Computed values

* lutetium-doped R3m InGaZnO4 with a dopant concentration of 3.1×10²¹ cm⁻³ (25% of the zinc sites), crystalline, Ga and Zn in distinct layers, ordered neutral dopants, lattice constants fixed at pristine r2SCAN values, SOC neglected: r2SCAN (remark: not checked against measurements) shift of the conduction band edge on doping (aligned at the host's cores) -0.026 eV, spectral weight kept by the conduction band edge 98 %, share of the conduction band edge on Lu 3.0 %
* hexagonal GaN (P63mc) with Te substituting for 2.78% of the N atoms (1.2×10²¹ cm⁻³), periodic neutral impurities, r2SCAN lattice of the undoped host, spin-orbit coupling neglected: TASK on r2SCAN geometries (remark: not checked against measurements) shift of the conduction band edge on doping (aligned at the host's cores) -0.093 eV, spectral weight kept by the conduction band edge 92 %, share of the conduction band edge on Te 0.6 %
* Ge-doped InP (F-43m, 3.1×10²⁰ cm⁻³, 1.56% of P sites substituted), neutral dopant repeated periodically, cell clamped at the dopant-free r2SCAN+rVV10 lattice, SO coupling ignored: r2SCAN (remark: not checked against measurements; its carriers are neither clearly free nor bound) shift of the conduction band edge on doping (aligned at the host's cores) 0.033 eV, spectral weight kept by the conduction band edge 99 %, share of the conduction band edge on Ge 0.5 %
* 4H-SiC:Ga (P63mc, 0.781% of Si sites, [Ga] = 3.8×10²⁰ cm⁻³), periodic neutral impurity centers of 3m symmetry, hexagonal site with a first shell of 4 C, pristine r2SCAN lattice vectors, non-SOC calculation: LAK on r2SCAN geometries (remark: not checked against measurements; another form is close in energy, and other methods may prefer it; its carriers are neither clearly free nor bound) shift of the conduction band edge on doping (aligned at the host's cores) 0.023 eV, spectral weight kept by the conduction band edge 99 %, share of the conduction band edge on Ga 0.3 %
* In-doped 4H-SiC (P6₃mc, 3.0×10²¹ cm⁻³, 6.25% of Si sites substituted), periodic neutral impurity centers of 3m symmetry, hexagonal site with a first shell of 4 C, pristine r2SCAN lattice vectors, non-SOC calculation: LAK on r2SCAN geometries (remark: not checked against measurements; another form is close in energy, and other methods may prefer it; its carriers are neither clearly free nor bound) shift of the conduction band edge on doping (aligned at the host's cores) 0.187 eV, spectral weight kept by the conduction band edge 92 %, share of the conduction band edge on In 4.2 %, spin splitting of the conduction band edge (minority minus majority) 0.014 eV
* cerium-doped β-Ga2O3 (C2/m) at a doping level of 9.5×10²⁰ cm⁻³ (2.5% of the gallium sites), neutral dopants periodically arranged on sites with 6-fold oxygen coordination, undoped lattice constants from r2SCAN, SOC omitted: TASK on r2SCAN geometries (remark: not checked against measurements; dopant states pin the Fermi level, so the carrier count is an estimate) shift of the conduction band edge on doping (aligned at the host's cores) 0.089 eV, spectral weight kept by the conduction band edge 94 %, share of the conduction band edge on Ce 0.4 %, spin splitting of the conduction band edge (minority minus majority) 0.005 eV
* GaN (P63mc) with Si on 2.78% of the N sites (1.2×10²¹ cm⁻³), periodic array of neutral dopants, at the undoped r2SCAN lattice, no spin-orbit coupling: r2SCAN (remark: not checked against measurements) shift of the conduction band edge on doping (aligned at the host's cores) 0.119 eV, spectral weight kept by the conduction band edge 93 %, share of the conduction band edge on Si 0.9 %, spin splitting of the conduction band edge (minority minus majority) 0.017 eV
* hexagonal ZnO (P63mc) with I substituting for 6.25% of the O atoms (2.6×10²¹ cm⁻³), periodic neutral impurities, r2SCAN lattice of the undoped host, spin-orbit coupling neglected: HSE06 on r2SCAN geometries (remark: not checked against measurements) shift of the conduction band edge on doping (aligned at the host's cores) -0.275 eV, spectral weight kept by the conduction band edge 84 %, share of the conduction band edge on I 1.9 %
* 2H-WS2 (P63/mmc) with 6.25% of the S atoms replaced by N (2.3×10²¹ cm⁻³), periodically doped bulk layered solid, neutral dopants, cell held at the pristine r2SCAN+rVV10 size and shape, no spin-orbit interaction: TASK on r2SCAN+rVV10 geometries (remark: not checked against measurements; its carriers are neither clearly free nor bound) shift of the conduction band edge on doping (aligned at the host's cores) 0.141 eV, spectral weight kept by the conduction band edge 86 %, share of the conduction band edge on N 0.6 %
* zinc-blende SiC (3C, F-43m) with 3.12% B substitution on the C sublattice (1.5×10²¹ dopants/cm³), periodic neutral impurities, r2SCAN lattice of the undoped host, spin-orbit coupling neglected: LAK on r2SCAN geometries (remark: not checked against measurements; its carriers are neither clearly free nor bound) shift of the conduction band edge on doping (aligned at the host's cores) 0.068 eV, spectral weight kept by the conduction band edge 99 %, share of the conduction band edge on B 0.9 %, spin splitting of the conduction band edge (minority minus majority) -0.001 eV
* 4H-SiC (P63mc) with N on 6.25% of the Si sites (3.0×10²¹ cm⁻³), periodic array of neutral dopants, site beside 4 C (quasi-cubic), at the undoped r2SCAN lattice, site symmetry m, no spin-orbit coupling: TASK on r2SCAN geometries (remark: not checked against measurements; another form is close in energy, and other methods may prefer it) shift of the conduction band edge on doping (aligned at the host's cores) 0.170 eV, spectral weight kept by the conduction band edge 89 %, share of the conduction band edge on N 2.2 %, spin splitting of the conduction band edge (minority minus majority) 0.032 eV
* zinc-blende SiC (3C, F-43m) with 3.12% Bi substitution on the C sublattice (1.5×10²¹ dopants/cm³), periodic neutral impurities, r2SCAN lattice of the undoped host, spin-orbit coupling neglected: HSE06 on r2SCAN geometries (remark: not checked against measurements) shift of the conduction band edge on doping (aligned at the host's cores) -0.165 eV, spectral weight kept by the conduction band edge 96 %, share of the conduction band edge on Bi 3.7 %